Simulation summary

Crystal & Symmetry & Theory & Result \\
\hline
Hf$_{3}$Zn$_{2}$Al$_{4}$ & C2/m, no. 12 & r2SCAN & mean Hf Bader volume 16.2 Å3; mean Zn Bader volume 20.3 Å3; mean Al Bader volume 16.0 Å3 \\
ZnNiSiO$_{4}$ & Cmcm, no. 63 & r²SCAN+U & mean Zn Bader volume 9.8 Å3; mean Ni Bader volume 8.8 Å3; mean Si Bader volume 2.8 Å3; mean O Bader volume 12.4 Å3 \\
RbMoO$_{2}$F$_{3}$ & Imma, no. 74 & r2SCAN & mean Rb Bader volume 27.4 Å3; mean Mo Bader volume 9.0 Å3; mean O Bader volume 18.3 Å3; mean F Bader volume 15.0 Å3 \\
SrV6O11 & Cc & r²SCAN+U & mean Sr Bader volume 16.2 Å3; mean V Bader volume 7.6 Å3; mean O Bader volume 11.7 Å3 \\
SrBiGaS$_{4}$ & P2$_{1}$/m, no. 11 & r²SCAN+rVV10 & mean Sr Bader volume 19.2 Å3; mean Bi Bader volume 22.0 Å3; mean Ga Bader volume 11.4 Å3; mean S Bader volume 29.4 Å3 \\
FeNiP & P-62m, no. 189 & r2SCAN & mean Fe Bader volume 9.5 Å3; mean Ni Bader volume 10.2 Å3; mean P Bader volume 13.2 Å3 \\
Cu$_{19}$Ge$_{16}$ & P1, no. 1 & r2SCAN & mean Cu Bader volume 12.4 Å3; mean Ge Bader volume 17.7 Å3 \\
LaSb$_{5}$O$_{12}$ & R-3m, no. 166 & r2SCAN & mean La Bader volume 17.3 Å3; mean Sb Bader volume 14.2 Å3; mean O Bader volume 13.9 Å3 \\
CaLaPdPt & Amm2, no. 38 & r2SCAN & mean Ca Bader volume 13.9 Å3; mean La Bader volume 22.9 Å3; mean Pd Bader volume 28.0 Å3; mean Pt Bader volume 31.8 Å3 \\
Y2Au4Ga3Al & P-4m2 & r2SCAN & mean Y Bader volume 16.6 Å3; mean Au Bader volume 26.8 Å3; mean Ga Bader volume 15.5 Å3; mean Al Bader volume 8.5 Å3 \\
PrSn2 & Cmmm & r2SCAN & mean Pr Bader volume 22.6 Å3; mean Sn Bader volume 31.6 Å3 \\
C$_{13}$H$_{12}$ClNO$_{2}$ & P-1, no. 2 & r²SCAN+rVV10 & mean C Bader volume 9.1 Å3; mean H Bader volume 6.5 Å3; mean O Bader volume 15.9 Å3; mean N Bader volume 15.3 Å3; mean Cl Bader volume 27.9 Å3 \\
Ni$_{12}$SnSb$_{3}$ & P4/mmm, no. 123 & r2SCAN & mean Ni Bader volume 11.5 Å3; mean Sn Bader volume 14.9 Å3; mean Sb Bader volume 16.2 Å3 \\
Rb$_{2}$CuBr$_{3}$ & Pnma, no. 62 & r²SCAN+rVV10 & mean Rb Bader volume 27.6 Å3; mean Cu Bader volume 16.2 Å3; mean Br Bader volume 39.0 Å3 \\
Cs$_{2}$(OH)F & P2$_{1}$/m, no. 11 & r2SCAN & mean Cs Bader volume 36.5 Å3; mean O Bader volume 20.1 Å3; mean H Bader volume 3.9 Å3; mean F Bader volume 19.6 Å3 \\
Tl$_{6}$SI$_{2}$Cl$_{2}$ & C2/m, no. 12 & r²SCAN+rVV10 & mean Tl Bader volume 31.6 Å3; mean S Bader volume 29.1 Å3; mean I Bader volume 45.2 Å3; mean Cl Bader volume 29.2 Å3 \\
B-V2O5 & C2/c & r2SCAN & mean V Bader volume 6.5 Å3; mean O Bader volume 11.7 Å3 \\
Co$_{2}$P$_{3}$O$_{10}$ & P2$_{1}$/m, no. 11 & r²SCAN+U & mean Co Bader volume 8.4 Å3; mean P Bader volume 2.8 Å3; mean O Bader volume 14.4 Å3 \\
Ba$_{2}$Sn$_{2}$Sb$_{3}$ & C2/m, no. 12 & r²SCAN+rVV10 & mean Ba Bader volume 29.6 Å3; mean Sn Bader volume 31.6 Å3; mean Sb Bader volume 42.1 Å3 \\
Na$_{4}$NiMn$_{3}$S$_{8}$ & R-3m, no. 166 & r2SCAN & mean Na Bader volume 9.0 Å3; mean Ni Bader volume 10.6 Å3; mean Mn Bader volume 9.8 Å3; mean S Bader volume 26.4 Å3 \\
Y5GeSe4 & Immm & r2SCAN & mean Y Bader volume 16.1 Å3; mean Ge Bader volume 34.4 Å3; mean Se Bader volume 32.0 Å3 \\
AgBiAuSe3 & P21/m & r²SCAN+rVV10 & mean Ag Bader volume 18.4 Å3; mean Bi Bader volume 24.1 Å3; mean Au Bader volume 21.9 Å3; mean Se Bader volume 27.2 Å3 \\
C$_{4}$H$_{4}$Br$_{2}$O$_{4}$ & P2$_{1}$/c, no. 14 & r²SCAN+rVV10 & mean C Bader volume 5.9 Å3; mean H Bader volume 3.5 Å3; mean O Bader volume 15.8 Å3; mean Br Bader volume 36.4 Å3 \\
TiV$_{5}$Fe$_{6}$ & Cmmm, no. 65 & r2SCAN & mean Ti Bader volume 9.8 Å3; mean V Bader volume 10.8 Å3; mean Fe Bader volume 15.0 Å3 \\
monoclinic FeU2Se5 & #15 & r2SCAN & mean Fe Bader volume 11.8 Å3; mean U Bader volume 20.2 Å3; mean Se Bader volume 27.2 Å3 \\
CaGe2F6 & C2/c & r2SCAN & mean Ca Bader volume 12.1 Å3; mean Ge Bader volume 23.2 Å3; mean F Bader volume 17.5 Å3 \\
Mg2IrPd & P4/mmm & r2SCAN & mean Mg Bader volume 5.1 Å3; mean Ir Bader volume 27.4 Å3; mean Pd Bader volume 22.8 Å3 \\
LaCu$_{2}$Au$_{4}$ & I4/mmm, no. 139 & r2SCAN & mean La Bader volume 19.4 Å3; mean Cu Bader volume 13.0 Å3; mean Au Bader volume 21.0 Å3 \\
Bi$_{2}$Fe$_{4}$O$_{9}$ & Pbam, no. 55 & r²SCAN+U & mean Bi Bader volume 21.7 Å3; mean Fe Bader volume 8.6 Å3; mean O Bader volume 14.2 Å3 \\
Hf6N5 & C2/m & r2SCAN & mean Hf Bader volume 13.1 Å3; mean N Bader volume 12.0 Å3 \\
Cu$_{3}$RuS$_{4}$ & I-42m, no. 121 & r2SCAN & mean Cu Bader volume 12.9 Å3; mean Ru Bader volume 16.7 Å3; mean S Bader volume 21.3 Å3 \\
Li$_{2}$Co$_{3}$O$_{6}$ & Cc, no. 9 & r²SCAN+U & mean Li Bader volume 3.0 Å3; mean Co Bader volume 6.9 Å3; mean O Bader volume 11.8 Å3 \\